Computed values

crystal; case; theory; remark; result
a-In-Ga-O (cation ratio In:Ga = 1:2); "O atom (bonded to 1 In and 2 Ga; 3.46 Å from the defect) at interstitial H (charge +1; as a hydroxyl; nearest metals Ga at 2.4 Å, Ga at 2.5 Å, In at 2.6 Å, In at 2.9 Å and In at 3.1 Å)"; r²SCAN; "such values missed their lab check; a learned potential made the glass"; "quadrupole coupling C_Q of ¹⁷O 5.38 MHz; field-gradient asymmetry η 0.20"
a-In-Zn-O (cation ratio In:Zn = 1:1); "O atom (bonded to 2 In and 2 Zn; 3.08 Å from the defect) at interstitial H (charge +1; as a hydroxyl; nearest metals Zn at 2.4 Å, Zn at 2.6 Å, In at 2.6 Å, In at 2.8 Å and In at 3.0 Å)"; LAK on r2SCAN geometries; "such values missed their lab check; a learned potential made the glass"; quadrupole coupling C_Q of ¹⁷O -1.93 MHz
a-In-Ga-O (cation ratio In:Ga = 1:1); "O atom (bonded to 1 In and 2 Ga; 3.72 Å from the defect) at an O vacancy (charge +2; the missing O was bonded to 2 In and 1 Ga; nearest metals In at 2.1 Å, Ga at 2.5 Å, In at 2.6 Å, In at 3.2 Å and In at 3.3 Å)"; HSE06 on r2SCAN geometries; "such values missed their lab check; a learned potential made the glass; includes a lasting rearrangement of the glass"; quadrupole coupling C_Q of ¹⁷O 5.61 MHz
amorphous InGaZnO4 (cooled at 270 K/ps); "O atom (bonded to 1 In, 2 Ga and 1 Zn; 3.00 Å from the defect) at interstitial H (charge -1; as H on metal; nearest metals Ga at 1.6 Å, Zn at 3.0 Å, In at 3.0 Å, Zn at 3.1 Å and Ga at 3.2 Å)"; r²SCAN; "such values missed their lab check; a learned potential made the glass; usually not the lowest form at this charge; includes a lasting rearrangement of the glass"; "quadrupole coupling C_Q of ¹⁷O -2.44 MHz; field-gradient asymmetry η 0.85"
amorphous indium gallium zinc oxide with an atomic ratio of In:Ga:Zn = 5:1:6; O atom (bonded to 2 In and 2 Zn at 1.98 to 2.30 Å), quenched sample no. 3, free of defects; LAK on r2SCAN geometries; "such values missed their lab check; a learned potential made the glass"; quadrupole coupling C_Q of ¹⁷O -2.13 MHz
amorphous indium gallium zinc oxide with an atomic ratio of In:Ga:Zn = 4:2:3; "O atom (neighbours In at 2.05 Å (which has 4 O), In at 2.07 Å (6 O), In at 2.10 Å (5 O); 2.6 Å from the defect) at an O vacancy (charge 0; the missing O was bonded to 1 In, 1 Ga and 1 Zn; nearest metals Ga at 1.5 Å, Zn at 1.6 Å, In at 2.1 Å, In at 3.2 Å and In at 3.4 Å)"; r²SCAN; "such values missed their lab check; a learned potential made the glass"; "quadrupole coupling C_Q of ¹⁷O 4.69 MHz; field-gradient asymmetry η 0.12"
amorphous indium gallium zinc oxide with an atomic ratio of In:Ga:Zn = 4:1:1; "O atom (bonded to 4 In; 3.24 Å from the defect) at an O vacancy (charge 0; the missing O was bonded to 3 In; nearest metals In at 1.5 Å, In at 1.9 Å, In at 2.9 Å, In at 3.5 Å and In at 3.7 Å)"; HSE06 on r2SCAN geometries; "such values missed their lab check; a learned potential made the glass; the structure isn't a minimum in HSE06"; quadrupole coupling C_Q of ¹⁷O -3.05 MHz
amorphous indium gallium zinc oxide with an atomic ratio of In:Ga:Zn = 2:1:1; "O atom (bonded to 1 In, 1 Ga and 2 Zn; 3.05 Å from the defect) at an O vacancy holding one H (charge +1; as H on metal; the missing O was bonded to 2 In and 2 Zn; nearest metals Zn at 2.0 Å, In at 2.2 Å, In at 2.2 Å, Zn at 2.5 Å and Zn at 3.5 Å)"; r²SCAN; "such values missed their lab check; a learned potential made the glass"; "quadrupole coupling C_Q of ¹⁷O -1.03 MHz; field-gradient asymmetry η 0.66"